Sr3LaCuMn2O9 [#8]; r²SCAN+U (remark: the magnetic order is undecided); largest local moment 3.07 Bohr magnetons; saturation magnetisation μ_0M_s 0.42 T; magnitude of the spin polarisation of the Fermi-level density of states 36 %; min(E_non-FM) − EFM 0.0 meV per magnetic atom